Simulation summary

Ba3Fe3Ge2NbO14 in P321
functional: HSE06
volume: 14.9 Å³/atom